Simulation summary

According to AM05, Cu3Zr2Zn (space group P-3m1, no. 164) has an average DOS within approximately ±0.4 eV of the Fermi level of 0.639 states/eV per atom.
At the WC level, the point defect V_Cu[0] (next to 8 Al and 2 Cu) in RhCu3Al8 (space group C2, no. 5) (36-atom cell) shows an average DOS within approximately ±0.4 eV of the Fermi level of 0.381 states/eV per atom.
At the DFT-PBE level, the point defect Ti_V in rock-salt VC (space group Fm-3m, no. 225) (6.25% Ti) shows an average DOS within approximately ±0.4 eV of the Fermi level of 0.512 states/eV per atom.
According to r2SCAN+rVV10, ordered Al1.5Ga0.5NAs (space group Cmm2, no. 35) has an average DOS within approximately ±0.4 eV of the Fermi level of 0.124 states/eV per atom.
At the DFT-PBEsol level, Sn substituting for Cu in LiOs2CuO6 (space group R32) (1 in 4) shows an average DOS within approximately ±0.4 eV of the Fermi level of 0.599 states/eV per atom.
At the DFT-r2SCAN level, the point defect S_As in SrCu2As2 (space group P-3m1, no. 164) (25% S) shows an average DOS within approximately ±0.4 eV of the Fermi level of 0.514 states/eV per atom.
According to DFT-PBE, the point defect Sn_Ta (site 1 of 2) in TaNbC (space group P2/m, no. 10) (1 in 8) has an average DOS within approximately ±0.4 eV of the Fermi level of 0.380 states/eV per atom.
At the PW91 level, Ir substituting for Pt (4-fold site) in LaPt2GeSi (space group P4/nmm) (25% Ir) shows an average DOS within approximately ±0.4 eV of the Fermi level of 0.497 states/eV per atom.
At the r2SCAN+rVV10 level, the point defect V_Ba[0] in BaPbSO6 (space group F-43m, no. 216) (36-atom cell) (remark: doubtful: the average over energy may be far from the value at the Fermi level itself, and can even change the other way) shows an average DOS within approximately ±0.4 eV of the Fermi level of 0.874 states/eV per atom.
According to DFT-PBEsol, MoAlGe (space group P3212, no. 153) has an average DOS within approximately ±0.4 eV of the Fermi level of 0.477 states/eV per atom.
At the DFT (LDA) level, the point defect W_Ta (site 1 of 2) in ordered Ta0.8Nb0.2C (space group R-3m, no. 166) (25% W) shows an average DOS within approximately ±0.4 eV of the Fermi level of 0.343 states/eV per atom.
According to DFT-PBEsol, vanadium replacing Ti (site 3 of 3) in ordered Zr0.25Ti0.75Si (space group Pm, no. 6) (16.7% V) has an average DOS within approximately ±0.4 eV of the Fermi level of 0.465 states/eV per atom.
At the SCAN level, the point defect Au_Co (site 1 of 2) in Co2NiAgAl4 (space group Pmmm, no. 47) (25% Au) shows an average DOS within approximately ±0.4 eV of the Fermi level of 0.291 states/eV per atom, a spin polarisation near the Fermi level of -14.40 %, a total spin moment ms of the cell of 3.67 Bohr magnetons and a highest spin magnetic moment among all atomic sites of 1.252 Bohr magnetons.
At the LAK level, Zn2La (space group Fd-3m, no. 227) shows an average DOS within approximately ±0.4 eV of the Fermi level of 0.492 states/eV per atom.
According to DFT-r2SCAN, La5Sn3Cl (space group P63/mcm, no. 193) has an average DOS within approximately ±0.4 eV of the Fermi level of 0.730 states/eV per atom.
At the GFN1-xTB (tight binding) level, the point defect V_Nb[0] in NbMoS4 (space group R3m, no. 160) (24-atom cell) shows an average DOS within approximately ±0.4 eV of the Fermi level of 0.489 states/eV per atom.
According to DFT-PBEsol, the point defect N_i[0] in Ti2AlCu (space group P4/mmm, no. 123) (32-atom cell) has an average DOS within approximately ±0.4 eV of the Fermi level of 0.894 states/eV per atom.
According to PBE+U, the point defect V_Cu[0] in infinite-layer CaCuO2 (32-atom cell) has an average DOS within approximately ±0.4 eV of the Fermi level of 0.186 states/eV per atom.
At the revTPSS level, the point defect Rh_Ni (8-fold site) in IrCo2Ni3Al6 (space group Fmmm, no. 69) (1 in 6) shows an average DOS within approximately ±0.4 eV of the Fermi level of 0.434 states/eV per atom and a spin polarisation near the Fermi level of -1.03 %.
At the DFT-PBEsol level, In2GaSbAs2 (space group P3m1) shows an average DOS within approximately ±0.4 eV of the Fermi level of 0.090 states/eV per atom.
At the DFT-PBE level, Re3MoO12 (space group P4/mmm, no. 123) shows an average DOS within approximately ±0.4 eV of the Fermi level of 0.197 states/eV per atom.
According to DFT-PBEsol, GaAlNAs (space group P3m1, no. 156) has an average DOS within approximately ±0.4 eV of the Fermi level of 0.087 states/eV per atom.
At the PBE+D3(BJ) level, NbWS3Se (space group P3m1) (remark: doubtful) shows an average DOS within approximately ±0.4 eV of the Fermi level of 0.392 states/eV per atom.
At the rSCAN level, Pd substituting for Ru in CsCl-type RuSi (space group Pm-3m) (12.5% Pd) shows an average DOS within approximately ±0.4 eV of the Fermi level of 0.351 states/eV per atom.
At the DFT (LDA) level, TiNbSi4 (space group F222, no. 22) shows an average DOS within approximately ±0.4 eV of the Fermi level of 0.275 states/eV per atom.
At the DFT-PBE level, the point defect S_B in hexagonal RhB (1 in 16) shows an average DOS within approximately ±0.4 eV of the Fermi level of 0.224 states/eV per atom.
According to rSCAN, Ta3C2Si (space group P63/mmc, no. 194) has an average DOS within approximately ±0.4 eV of the Fermi level of 0.437 states/eV per atom.
According to DFT-PBEsol, the point defect P_C in HfNbC2 (space group P3m1, no. 156) (1 in 18) has an average DOS within approximately ±0.4 eV of the Fermi level of 0.363 states/eV per atom.
At the r2SCAN+SOC level, the point defect V_Zr[0] (site 1 of 2) in ordered Hf0.4Zr0.6N (space group C2/m, no. 12) (30-atom cell) shows an average DOS within approximately ±0.4 eV of the Fermi level of 0.244 states/eV per atom.
According to DFT (LDA), Pt substituting for Ni in Pt2Mo-type VNi2 (space group Immm) (10% Pt) has an average DOS within approximately ±0.4 eV of the Fermi level of 0.806 states/eV per atom.
At the PBE+D3 level, a neutral Sb vacancy (site 2 of 3) in La2AgCuSb4 (space group P-4m2) (32-atom cell) shows an average DOS within approximately ±0.4 eV of the Fermi level of 0.273 states/eV per atom.
At the DFT-PBEsol level, hcp Cu (space group P63/mmc) shows an average DOS within approximately ±0.4 eV of the Fermi level of 0.314 states/eV per atom.